compound, case, functional, remark, result
Cl-covered Si(001)-2×1, "reaction GeH4(g) + Cl* → H* + GeH3Cl(g) (exchange with a surface group; the two bonds swap partners) at a surface Ge atom next to Si, 2.36 nm² cell", r2SCAN+rVV10, -, "zero-point vibrational contribution to the activation energy out of the adsorbed precursor state -0.01 eV; ZPE contribution to the saddle-point energy relative to the separated reactants 0.01 eV; zero-point vibrational energy (ZPVE) correction to the adsorption energy of the reactant before it reacts 0.02 eV; ZPE correction to the reaction energy, separated reactants → separated products 0.03 eV"
C₂H₅* → CH₃* + CH₂* on the Ni/Si-terminated NiSi(010) surface (b < a < c), -, harmonic transition-state theory on rev-vdW-DF2, this method missed its lab check on barriers, "log10(kf/s⁻¹) at 200 °C -9.5; log10(kf/s⁻¹) at 300 °C -5.6; log10(kf/s⁻¹) at 400 °C -2.9; log10 of the reverse rate coefficient in s⁻¹ per surface site at 300 °C, for unit coverages of the reacting species -9.3"